Formula  Space group  Case  Method  Remark  Density of states within about 0.4 eV of the Fermi energy [states/eV per atom]  Largest local magnetic moment (spin contribution) [μB]  max. abs. orbital moment on a single atom [μB]
Al4Fe8U  I4/mmm, tetragonal  Co-on-Fe substitution (Co_{Fe}) (site 2 of 2), 6.25% Co doping  PBEsol+SOC  doubtful  1.115  1.754  0.968